{"formula": "KHBr₂", "sg": "P6₃/mmc, #194", "xc": "HSEsol", "calculated lowest direct bandgap [eV]": 5.582}
{"formula": "SnTiZrS₆", "sg": "R3, #146", "case": "two-dimensional (2D) nanosheet, 1L", "xc": "rVV10", "calculated lowest direct bandgap [eV]": 0.963}
{"formula": "Mg5S4Se", "sg": "I4/mmm", "case": "(100) surface, 5.6 Å film", "xc": "HISS", "calculated lowest direct bandgap [eV]": 1.183}
{"formula": "scheelite-type BiLiF₄", "case": "(001) face, 5.6 Å slab", "xc": "HSE", "calculated lowest direct bandgap [eV]": 5.865}
{"formula": "InSbSe", "sg": "Pm, #6", "xc": "GAM", "calculated lowest direct bandgap [eV]": 1.186}
{"formula": "AlAgO₂", "case": "(100) thin film, thickness t ≈ 11 Å", "xc": "HSE12+SOC", "calculated lowest direct bandgap [eV]": 2.605}
{"formula": "Sn₂Zr₂S₇Se", "sg": "Pm, #6", "case": "two-dimensional (2D) nanosheet, 1L", "xc": "GW (G0W0@PBEsol)", "calculated lowest direct bandgap [eV]": 1.640}
{"formula": "K3OBr", "sg": "P4/mbm", "case": "(100) surface, 7.3 Å film", "xc": "HSE", "calculated lowest direct bandgap [eV]": 1.978}